Computed values

compound, symmetry, case, theory, computed energy band gap [eV], experiment
scandium phosphide, "P-6m2, hexagonal", uniaxially strained by -1.5% along [11-20], r2SCAN meta-GGA, 0.00, unstrained ScP (Fm-3m): band gap = 1.1 eV
In4Al2N3Sb3, P3m1, at 1.5 GPa, SCAN, 0.00, -